{"compound": "hafnium(IV) silicate", "space_group": "I4₁/amd", "system": "vacancy–fluorine defect pair (Va_Hf–F_O), charge 0, spin 1/2, about C1 symmetry, nucleus: O with 1 Si at 1.63 Å and 2 Hf at 2.11 to 2.28 Å, 2.82 Å from the atom with the most spin", "method": "r2SCAN on HSE06 geometries", "remark": "this charge is never the stable one", "nuclear quadrupole coupling constant of ¹⁷O [MHz]": 2.81, "net spin within the atom's Voronoi cell [electrons]": 0.028}
{"compound": "beta-Ga2O3", "space_group": "C2/m", "system": "C on O's site next to Mg on Ga's site, charge 0, spin 1/2, on the O site with 3 Ga at a mean 1.91 Å and the Ga site with 6 O at a mean 2.00 Å, about C1 symmetry, nucleus: O with 3 Ga at 1.82 to 2.00 Å, 2.74 Å from the atom with the most spin", "method": "r2SCAN on HSE06 geometries", "nuclear quadrupole coupling constant of ¹⁷O [MHz]": 4.54, "net spin within the atom's Voronoi cell [electrons]": 0.029}
{"compound": "m-zirconium(IV) oxide", "system": "vacancy–aluminum defect pair (Va_O–Al_Zr), charge 0, spin 1/2, on the O site with 3 Zr at a mean 2.09 Å, about C1 symmetry, nucleus: O with 1 Al at 1.92 Å and 2 Zr at 2.04 to 2.07 Å, 3.7 Å from the atom with the most spin", "method": "PBEsol on HSE06 geometries", "remark": "the sign means little, as η is near 1", "nuclear quadrupole coupling constant of ¹⁷O [MHz]": 0.56}
{"compound": "sapphire (aluminum(III) oxide)", "system": "rhenium-on-aluminum substitution, charge +2, spin 1, about C1 symmetry, nucleus: O with 3 Al at 1.91 to 2.10 Å and 1 Re at 1.99 Å, 1.99 Å from the atom with the most spin", "method": "r2SCAN on HSE06 geometries", "nuclear quadrupole coupling constant of ¹⁷O [MHz]": 3.22, "net spin within the atom's Voronoi cell [electrons]": 0.054}
{"compound": "argutite (germanium(IV) oxide)", "system": "silicon–aluminum defect pair (Si_Ge–Al_Ge), charge 0, spin 1/2, about Cs symmetry, nucleus: O with 1 Si at 1.94 Å, 1 Al at 2.01 Å and 1 Ge at 2.02 Å, with the most spin", "method": "r2SCAN on HSE06 geometries", "nuclear quadrupole coupling constant of ¹⁷O [MHz]": -5.06, "net spin within the atom's Voronoi cell [electrons]": 0.532}
{"compound": "cubic yttrium sesquioxide", "space_group": "Ia-3", "system": "vacancy–fluorine defect pair (Va_Y–F_O), charge -1, spin 1/2, on the Y site with 6 O at a mean 2.28 Å, about C1 symmetry, nucleus: O with 3 Y at 2.28 to 2.40 Å, with the most spin", "method": "r2SCAN on HSE06 geometries", "remark": "this charge is never the stable one", "nuclear quadrupole coupling constant of ¹⁷O [MHz]": -14.2, "net spin within the atom's Voronoi cell [electrons]": 0.788}
{"compound": "ordered Hf₀.₅Zr₀.₅O₂", "space_group": "Pc", "system": "nitrogen–nitrogen defect pair (N_O–N_O), polar orthorhombic phase, Hf and Zr in alternate (001) planes, charge -1, spin 1/2, on the O site with 2 Hf and 1 Zr at a mean 2.11 Å and the O site with 2 Hf and 2 Zr at a mean 2.19 Å, about C1 symmetry, nucleus: O with 2 Zr at 2.02 to 2.22 Å and 1 Hf at 2.11 Å, 2.86 Å from the atom with the most spin", "method": "DD-PBE0 on HSE06 geometries", "remark": "this charge is never the stable one; the sign means little, as η is near 1", "nuclear quadrupole coupling constant of ¹⁷O [MHz]": 1.64}
{"compound": "magnesium monoxide", "system": "vacancy–titanium defect pair (Va_Mg–Ti_Mg), charge +1, spin 1/2, about Cs symmetry, nucleus: O with 6 Mg at 2.08 to 2.15 Å, 2.96 Å from the atom with the most spin", "method": "r2SCAN on HSE06 geometries", "remark": "HSE06, which gave the structure, may spread the hole too far", "nuclear quadrupole coupling constant of ¹⁷O [MHz]": -0.57, "net spin within the atom's Voronoi cell [electrons]": 0.024}
{"compound": "rutile (titanium(IV) oxide)", "system": "rhodium-on-titanium substitution, charge +2, spin 3/2, about C2 symmetry, nucleus: O with 3 Ti at 1.95 to 1.98 Å, 3.53 Å from the atom with the most spin, mean of 4 alike", "method": "r2SCAN on HSE06 geometries", "remark": "the ground state is unsure", "nuclear quadrupole coupling constant of ¹⁷O [MHz]": 1.47, "net spin within the atom's Voronoi cell [electrons]": 0.020}
{"compound": "α-quartz silicon(IV) oxide", "system": "tin–arsenic defect pair (Sn_Si–As_Si), charge 0, spin 1/2, about C1 symmetry, nucleus: O with 1 Si at 1.63 Å and 1 As at 1.83 Å, 1.83 Å from the atom with the most spin", "method": "r2SCAN on HSE06 geometries", "remark": "this charge is never the stable one", "nuclear quadrupole coupling constant of ¹⁷O [MHz]": -5.94, "net spin within the atom's Voronoi cell [electrons]": 0.221}
{"compound": "monoclinic hafnium(IV) oxide", "system": "silicon–indium defect pair (Si_Hf–In_Hf), charge 0, spin 1/2, about C1 symmetry, nucleus: O with 1 Si at 1.83 Å and 2 Hf at 2.11 Å, 2.48 Å from the atom with the most spin", "method": "r2SCAN on HSE06 geometries", "remark": "a lower, rearranged state exists", "nuclear quadrupole coupling constant of ¹⁷O [MHz]": -2.72, "net spin within the atom's Voronoi cell [electrons]": 0.022}
{"compound": "hexagonal lanthanum sesquioxide", "space_group": "P-3m1", "system": "silicon–nitrogen defect pair (Si_La–N_O), charge +1, spin 1/2, on the O site with 6 La at a mean 2.73 Å, about Cs symmetry, nucleus: O with 1 Si at 1.65 Å and 3 La at 2.67 to 2.82 Å, 3.15 Å from the atom with the most spin, mean of 2 alike", "method": "r2SCAN on HSE06 geometries", "remark": "this charge is never the stable one", "nuclear quadrupole coupling constant of ¹⁷O [MHz]": -2.94, "net spin within the atom's Voronoi cell [electrons]": 0.018}
{"compound": "zinc monoxide", "system": "iridium-on-zinc substitution, charge +2, spin 1/2, about Cs symmetry, nucleus: O with 3 Zn at 2.01 to 2.03 Å and 1 Ir at 2.07 Å, 2.07 Å from the atom with the most spin", "method": "PBEsol on HSE06 geometries", "remark": "sensitive to the k-mesh", "nuclear quadrupole coupling constant of ¹⁷O [MHz]": -4.12, "net spin within the atom's Voronoi cell [electrons]": 0.014}
{"compound": "sinoite (disilicon dinitride oxide)", "system": "oxygen–aluminum defect pair (O_N–Al_Si), charge +1, spin 1/2, about C1 symmetry, nucleus: O with 2 Si at 1.60 to 1.64 Å, 2.65 Å from the atom with the most spin", "method": "r2SCAN on HSE06 geometries", "nuclear quadrupole coupling constant of ¹⁷O [MHz]": -4.74, "net spin within the atom's Voronoi cell [electrons]": 0.028}
{"compound": "zircon (ZrSiO₄)", "system": "hydrogen–lanthanum defect pair (Hᵢ–La_Zr), charge -1, spin 1/2, about C1 symmetry, nucleus: O with 1 H at 0.99 Å, 1 Si at 1.68 Å, 1 Zr at 2.36 Å and 1 La at 2.57 Å, 2.36 Å from the atom with the most spin", "method": "r2SCAN on HSE06 geometries", "remark": "this charge is never the stable one; the sign means little, as η is near 1", "nuclear quadrupole coupling constant of ¹⁷O [MHz]": -6.33}
{"compound": "tetragonal strontium titanium trioxide", "space_group": "I4/mcm", "system": "molybdenum-on-titanium substitution, charge 0, spin 1, about C4h symmetry, nucleus: O with 2 Ti at 1.92 to 1.98 Å and 3 Sr at 2.75 to 2.77 Å, 4.37 Å from the atom with the most spin, mean of 8 alike", "method": "r2SCAN on HSE06 geometries", "remark": "some of the distortion may be the host's own", "nuclear quadrupole coupling constant of ¹⁷O [MHz]": -0.87, "net spin within the atom's Voronoi cell [electrons]": 0.003}
{"compound": "cassiterite (tin(IV) oxide)", "system": "antimony–nitrogen defect pair (Sb_Sn–N_O), charge +1, spin 1/2, about Cs symmetry, nucleus: O with 1 Sb at 2.01 Å and 2 Sn at 2.09 to 2.13 Å, 2.62 Å from the atom with the most spin", "method": "r2SCAN on HSE06 geometries", "nuclear quadrupole coupling constant of ¹⁷O [MHz]": 6.51, "net spin within the atom's Voronoi cell [electrons]": 0.001}
{"compound": "indium gallium zinc oxide", "space_group": "P2/m", "system": "lithium–aluminum defect pair (Li_Zn–Al_Zn), Ga and Zn ordered in rows, charge +1, spin 1/2, about C1 symmetry, nucleus: O with 1 Ga at 1.92 Å, 1 Li at 2.01 Å and 1 Zn at 2.04 Å, with the most spin", "method": "r2SCAN on HSE06 geometries", "nuclear quadrupole coupling constant of ¹⁷O [MHz]": -11.3, "net spin within the atom's Voronoi cell [electrons]": 0.721}